Simulation summary

rev-vdW-DF2 gives the band of the Si-H stretch of SiH bonded to three Ge (mixed with the Si-H stretch of SiH bonded to two Ge and Si; one mode per cell) at the reacting site before the step Si-H* + Hf(NMe2)4 → Si-Hf(NMe2)3* + HNMe2 on (2×1)-reconstructed Si<sub>0.5</sub>Ge<sub>0.5</sub>(100) surface with each dimer atom capped by a single H (1.2 nm² cell) (remark: not checked against measurements; one random arrangement of the alloy) an infrared intensity per cell for polarization perpendicular to the surface of 5.9 km/mol.
ωB97X-D3(BJ) predicts that the transition state of the gas-phase ligand exchange Pt(MeCp)(CH3)3 + SiH2I2 → Pt(MeCp)(CH3)2I + SiH2ICH3 (singlet path) has an incipient Si–C bond distance of 1.99 Å and a MBO of the forming Si–C bond of 0.92.
RPBE gives off-center substitutional Cl at the Cu site in tetragonal copper dialuminide (CuAl<sub>2</sub>) in I4/mcm, No. 140 (remark: not checked against measurements) a relative formation energy of Cl (most stable site = 0) under extreme Cu-rich conditions, at which a native defect forms at no energy cost of 1.65 eV, a relative formation energy of Cl (most stable site = 0) under extreme Al-rich conditions, at which a native defect forms at no energy cost of 0.54 eV and a formation energy relative to the most stable Cl site, at the midpoint of the chemical potential range of 1.09 eV.
TASK on r2SCAN geometries gives zinc-blende SiC (3C, F-43m) with 6.25% Sn substitution on the C sublattice (3.0×10²¹ dopants/cm³) (periodic array of neutral dopants, at the undoped r2SCAN lattice, no spin-orbit coupling) (remark: not checked against measurements; the doped cell is a semimetal) a conduction band velocity normalized to the undoped band's at the level one electron per dopant would reach (corrected for the dopant array's band folding) of 1, an unfolded CB spectral weight at E<sub>F</sub> assuming 1 e⁻ per dopant of 75 %, a Sn-projected weight of the conduction band at the E<sub>F</sub> expected for one electron per dopant of 8.7 % and a projection of the pristine host conduction band onto the atom the dopant replaces, at the Fermi energy assuming one electron per dopant of 1.6 %.
r2SCAN gives a vacancy on the O sublattice paired with Al replacing Ti (V<sub>O</sub>–Al<sub>Ti</sub>) in anatase titanium dioxide in I4<sub>1</sub>/amd, No. 141 (in its lowest form at each charge) (remark: one charge would lose its carrier to a band; not checked against measurements) a (2+/+) double donor level above the valence band of -0.05 eV, a pressure dependence of the (+2/+1) level above E<sub>V</sub>, d(E<sub>T</sub> − E<sub>V</sub>)/dP of -11 meV/GPa and a ∂(E<sub>CBM</sub> − ε(+2/+1))/∂P of 7 meV/GPa.
ωB97X-D3(BJ) predicts that an intermediate in the gas-phase exchange of ligands between IrF<sub>6</sub> and Al(C<sub>2</sub>H<sub>5</sub>)<sub>3</sub> to give Ir(C<sub>2</sub>H<sub>5</sub>)F<sub>5</sub> and Al(C<sub>2</sub>H<sub>5</sub>)<sub>2</sub>F (quartet, whose only reacting bonds are the old Ir-F and the new Al-F) has an integrated spin density on the atoms of reactant 1 of 1.04.
ωB97M-V/C-PCM//B3LYP-D4 predicts that the aqueous cleavage of the Si-Si bond of SiH2(OH)-SiH3 (a cluster model of silicon) by F⁻ (3 further explicit waters, etchant at 1 mol/L, associative path) (remark: this method missed its lab check; in ωB97M-V/SMD it lies below a neighboring minimum, so is no barrier from that side) has a G<sub>rel</sub> of the 3rd TS (H transfer, T = 25 °C, zero at separated reactants) of 36.0 kJ mol⁻¹.
CCSD(T)//ωB97X-D3(BJ) gives gaseous SiCl3 (name: silicon trichloride) an adiabatic IP of 7.83 eV and an adiabatic EA of 2.92 eV.
a collision-limit estimate on r2SCAN-D4//PBE0-D3(BJ) gives the gas-phase reaction SbH2Cl → SbH2 + Cl (remark: not checked against measurements) a common logarithm of an upper bound on the high-pressure-limit rate constant in s⁻¹ at 200 °C of -18.7, a common logarithm of an upper bound on the high-pressure-limit rate constant in s⁻¹ at 300 °C of -12.6 and a common logarithm of an upper bound on the high-pressure-limit rate constant in s⁻¹ at 400 °C of -8.3.
r2SCAN gives a H interstitial paired with C replacing As (H<sub>i</sub>–C<sub>As</sub>) in zincblende gallium arsenide in F-43m, No. 216 (charge 0) (remark: such values missed their lab check, which had only other elements; one k-point can split like atoms by about 0.3 eV) a Ga 2p core-electron binding energy shift ΔCEBE referenced to defect-free bulk (initial-state model, mean of 3 atoms at a distance of 2.2 Å from the defect centre) of -0.21 eV and an initial-state Ga 2p core-level shift ΔE<sub>B</sub> with respect to the perfect crystal for the atom at 2.7 Å from the defect centre of 0.68 eV.
PBE0-D3(BJ) gives gaseous W((CH3)3CN)2(N(CH3)2)2 an electric dipole moment of 0.39 D, a HOMO energy level of -5.62 eV, a calculated energy gap between the HOMO and LUMO of 5.32 eV, a vibrational zero-point energy of 1094.7 kJ mol⁻¹ and a standard entropy S° at 298 K of 689 J/(mol K).
ωB97M-V//ωB97X-D3(BJ) gives the gas-phase dissociative electron attachment e⁻ + B(CF3)3 → B(CF3)2 + CF3⁻ (remark: not checked against measurements) a 0 K thermochemical limit for the reaction of 2.61 eV.
PBEsol ΔSCF on r2SCAN+rVV10 geometries predicts that a surface Ru atom (bonded to 9 Ru, and to Si of the adsorbate; level with the adsorbate-free surface's top heavy atom; one of 2 alike) beside reacted SiH2 (split into SiH (on Ru) and H (on Ru)) on bare Ru(0001) surface (coverage 0.99 per nm²) (remark: its lab check passed, but had no case like this; other products may be lower) has a Ru 3d5/2 core-level binding energy (CLBE, Fermi-level reference, aligned to one measured peak) of 279.60 eV and a ruthenium 3d5/2 core-electron binding energy shift (ΔCEBE) from the same level in the substrate of -0.39 eV.
HSE06 ΔSCF predicts that an Al atom (bonded to 3 O at 1.68 to 1.73 Å; 2.0 Å from the defect's centre; 4.6 Å into the amorphous Al2O3 from the interface at the Ga face (0001) of GaN) at an O vacancy (charge +2; 4.8 Å into the amorphous Al2O3 from the interface at the Ga face (0001) of GaN) in a stack of GaN(0001) with an overlayer of Al<sub>2</sub>O<sub>3</sub> (remark: atoms' shifts narrowly missed their lab check; one small model of the interface; the glass has partly ordered; includes a wider rearrangement of the stack; the frozen core made Al's shifts 12% off in test molecules; not converged with the cell's size) has a ΔE<sub>B</sub>(Al 2p) relative to the same atom in the defect-free system of 1.92 eV.
a collision-limit estimate on ωB97M(2)//PBE0-D3(BJ) gives the gas-phase reaction HfF3 → HfF2 + F (remark: not checked against measurements) a common logarithm of an upper bound on the high-pressure-limit rate constant in s⁻¹ at 200 °C of -54.3, a common logarithm of an upper bound on the high-pressure-limit rate constant in s⁻¹ at 300 °C of -41.9 and a common logarithm of an upper bound on the high-pressure-limit rate constant in s⁻¹ at 400 °C of -33.2.
rev-vdW-DF2 predicts that the band of the C-H stretch of CH3 bonded to O (one mode per cell) at the reacting site after the step O-H* + Hf(MeCp)2Me(OMe) → O-Hf(MeCp)2(OMe)* + CH4 on hydroxylated α-Al<sub>2</sub>O<sub>3</sub>(0001) surface with 15.3 bridging OH groups per nm² (1.4 nm² cell) (remark: the product may have lower forms) has a mean length of the bonds involved in the stretch of 1.107 Å.
PBEsol + Boltzmann transport with a constant relaxation time predicts that orthorhombic LuZn<sub>3</sub> in Pnma, No. 62 (r2SCAN structure, axes b < a < c) (remark: the same calculation in r2SCAN missed its lab check on Hall coefficients for a constant mean free path; a component's sign depends on the scattering that is assumed) has an ordinary Hall coefficient for B ∥ a and ω<sub>cτ</sub> ≪ 1 at 295 K (R<sub>H</sub> < 0 for electrons) of 5.44 ×10⁻¹⁰ m³/C, an ordinary low-field Hall coefficient R<sub>H</sub> for B ∥ b at 295 K (negative for electrons) of 0.271 ×10⁻¹⁰ m³/C, a R<sub>H</sub> (ordinary, B → 0, B ∥ c, T = 295 K, negative if electron-like) of 4.03 ×10⁻¹⁰ m³/C and a 295 K ordinary Hall coeff. (low field, avg. over directions, − for electrons, + for holes) of 3.25 ×10⁻¹⁰ m³/C.
ωB97M-V without VV10//ωB97X-D3(BJ) gives gaseous SnCpCl3 (name: trichloro(cyclopentadienyl)tin) (remark: not checked against measurements) an orientationally averaged static electronic polarizability of 20.1 Å^3.
LAK on r2SCAN geometries predicts that an In atom (bonded to 5 O; 3.53 Å from the defect) at an O vacancy (charge 0; the missing O was bonded to 2 In and 2 Zn; nearest metals In at 1.4 Å, Zn at 2.0 Å, Zn at 2.0 Å, Zn at 3.3 Å and Ga at 3.3 Å) in a-InGaZnO<sub>4</sub> (cooling rate 270 K/ps) (remark: such values missed their lab check, which had only other elements; a learned potential made the glass; the structure isn't a minimum in HSE06; includes a lasting rearrangement of the glass) has a ¹¹⁵In quadrupolar coupling constant C_Q of -173 MHz.
detailed balance with unit sticking on optB88-vdW//rev-vdW-DF2 predicts that Si/Ti-terminated Ti<sub>5</sub>Si<sub>3</sub>(0001) with adsorbed SiHF<sub>3</sub> (remark: the same calculation in rev-vdW-DF2 missed its lab check on binding energies; the program warned about an electronic state) has a log10 of the desorption rate constant in s⁻¹ at 200 °C of -2.2, a log10 of the desorption rate constant in s⁻¹ at 300 °C of 1.1 and a log10 of the desorption rate constant in s⁻¹ at 400 °C of 3.4.
RPBE//rev-vdW-DF2 gives the bond-breaking step that turns adsorbed CHNH<sub>2</sub> into adsorbed CHNH plus hydrogen adatom on N/Ti-terminated TiN(100) (remark: the barrier may be too low, as DFT didn't follow the whole path) an energy barrier for the surface reaction from the adsorbed initial state of 0.80 eV.
B2GP-PLYP-D3(BJ)//ωB97X-D3(BJ) gives the gas-phase DI channel e⁻ + SiH<sub>2</sub>F<sub>2</sub> → 2e⁻ + SiHF<sub>2</sub>⁺ + H (remark: not checked against measurements) a 0 K thermochemical limit for the reaction of 12.36 eV.
r2SCAN+rVV10 gives a free-standing (-101) film of 16 cation layers cut from monoclinic (P21/c) ZrO2 (bare) (remark: not checked against measurements) an interlayer spacing between cation layers 7 and 8 (numbered from the surface, averaged over both faces) of 1.982 Å and an interlayer spacing between cation layers 8 and 9 (numbered from the surface, averaged over both faces) of 1.983 Å.
rev-vdW-DF2//r2SCAN+rVV10 predicts that the reaction SiCl2(g) + H* → SiHCl2* (insertion in a surface bond) at a surface Si atom at a step's edge on Si(001)-(2×1)-H surface with SB steps (unrebonded) (4.73 nm² cell) (remark: not checked against measurements) has an activation energy from the adsorbed state of 0.67 eV, an E<sub>TS</sub> relative to separated reactants of 0.20 eV, a reverse activation barrier E<sub>a</sub>(rev) of 1.64 eV and an energetic span of the reaction path (largest rise from any state to a later one) of 0.67 eV.